## Ni2Pt2GeSi3 (Pm)
PET-OMat-S (machine-learned potential) results
energy of formation: -0.5 eV per atom